Computed values

Compound  Method  Remark  Adsorption energy from the free atom (negative if bound) [eV]
isolated Ni adatom on Cu(111) under 1.5% biaxial compressive strain  PBEsol  the same calculation in r2SCAN+rVV10 missed its lab check on metal adatoms; functionals disagree on its spin  -3.617